Simulation summary

zinc-blende InP [F-43m], Be on In's site next to Sn on In's site by r2SCAN → relative energy of the most stable configuration found at 5.91 Å separation (q = 0, closest pair set to zero) 0.06 eV
2H-WS2 [P63/mmc, hexagonal], nearest-neighbor O_S–V_W pair by r2SCAN → relative energy of the most stable configuration found at 3.96 Å separation (q = 0, closest pair set to zero) 0.37 eV, relative energy of the most stable configuration found at 4.6 Å separation (q = 0, closest pair set to zero) 0.34 eV, relative energy of the most stable configuration found at 5.06 Å separation (q = 0, closest pair set to zero) 0.12 eV
beta-Ga2O3, nearest-neighbor Ge_Ga–S_O pair by r2SCAN → relative energy of the most stable configuration found at 3.3 Å separation (q = +1, closest pair set to zero) -0.12 eV, relative energy of the most stable configuration found at 3.55 Å separation (q = +1, closest pair set to zero) -0.08 eV, relative energy of the most stable configuration found at 4.29 Å separation (q = +1, closest pair set to zero) -0.18 eV, relative energy of the most stable configuration found at 4.49 Å separation (q = +1, closest pair set to zero) -0.11 eV
monoclinic ZrO2 [P21/c, monoclinic], nearest-neighbor C_O–La_Zr pair by r2SCAN → relative energy of the most stable configuration found at 3.88 Å separation (q = -3, closest pair set to zero) -0.59 eV, relative energy of the most stable configuration found at 4.05 Å separation (q = -3, closest pair set to zero) -0.45 eV, relative energy of the most stable configuration found at 4.27 Å separation (q = -3, closest pair set to zero) -0.42 eV, relative energy of the most stable configuration found at 4.4 Å separation (q = -3, closest pair set to zero) -0.46 eV, relative energy of the most stable configuration found at 4.47 Å separation (q = -3, closest pair set to zero) -0.39 eV, relative energy of the most stable configuration found at 4.52 Å separation (q = -3, closest pair set to zero) -0.25 eV
zinc-blende GaAs [F-43m], Se on As's site next to Si on As's site by r2SCAN → relative energy of the most stable configuration found at 5.67 Å separation (q = 0, closest pair set to zero) 0.08 eV
rutile SnO2 [P42/mnm], Al on Sn's site next to Al on Sn's site by r2SCAN → relative energy of the most stable configuration found at 4.76 Å separation (q = -2, closest pair set to zero) -0.21 eV
InGaZnO4 [P2/m, monoclinic], nearest-neighbor Li_Zn–V_In pair, ordered mixed crystal by r2SCAN (remark: Li_Zn–v_In(-4) may not be converged; Li_Zn–v_In can rearrange into a lower defect) → relative energy of the most stable configuration found at 4.85 Å separation (q = -4, closest pair set to zero) -0.32 eV, relative energy of the most stable configuration found at 4.86 Å separation (q = -4, closest pair set to zero) -0.36 eV
wurtzite ZnO, nearest-neighbor Al_Zn–F_O pair by r2SCAN → relative energy of the most stable configuration found at 3.23 Å separation (q = +2, closest pair set to zero) -0.39 eV, relative energy of the most stable configuration found at 3.79 Å separation (q = +2, closest pair set to zero) -0.43 eV, relative energy of the most stable configuration found at 4.57 Å separation (q = +2, closest pair set to zero) -0.46 eV
3C-SiC [F-43m], Al on Si's site next to N on C's site by r2SCAN → relative energy of the most stable configuration found at 3.61 Å separation (q = 0, closest pair set to zero) 0.67 eV
rutile (TiO2), nearest-neighbor F_O–Nb_Ti pair by r2SCAN (remark: sensitive to the host's soft mode) → relative energy of the most stable configuration found at 3.49 Å separation (q = +2, closest pair set to zero) -0.11 eV, relative energy of the most stable configuration found at 3.56 Å separation (q = +2, closest pair set to zero) -0.09 eV, relative energy of the most stable configuration found at 4.08 Å separation (q = +2, closest pair set to zero) -0.16 eV, relative energy of the most stable configuration found at 4.52 Å separation (q = +2, closest pair set to zero) -0.14 eV, relative energy of the most stable configuration found at 4.57 Å separation (q = +2, closest pair set to zero) -0.13 eV
theta-Al2O3, nearest-neighbor Hf_Al–Si_Al pair by r2SCAN → relative energy of the most stable configuration found at 4.31 Å separation (q = +2, closest pair set to zero) -0.07 eV
diamond (C), nearest-neighbor Be_C–S_C pair by r2SCAN → relative energy of the most stable configuration found at 2.52 Å separation (q = 0, closest pair set to zero) 1.66 eV, relative energy of the most stable configuration found at 2.95 Å separation (q = 0, closest pair set to zero) 2.60 eV, relative energy of the most stable configuration found at 3.56 Å separation (q = 0, closest pair set to zero) 3.13 eV
monoclinic HfO2, nearest-neighbor Lu_Hf–Y_Hf pair by r2SCAN → relative energy of the most stable configuration found at 4.54 Å separation (q = -2, closest pair set to zero) -0.06 eV
MgO [Fm-3m, cubic], nearest-neighbor V_Mg–V_O pair by r2SCAN → relative energy of the most stable configuration found at 3.64 Å separation (q = 0, closest pair set to zero) 1.25 eV, relative energy of the most stable configuration found at 4.7 Å separation (q = 0, closest pair set to zero) 1.00 eV
c-Si, nearest-neighbor In_Si–Se_Si pair by r2SCAN → relative energy of the most stable configuration found at 3.85 Å separation (q = +1, closest pair set to zero) 0.96 eV, relative energy of the most stable configuration found at 4.52 Å separation (q = +1, closest pair set to zero) 1.05 eV, relative energy of the most stable configuration found at 5.45 Å separation (q = +1, closest pair set to zero) 1.13 eV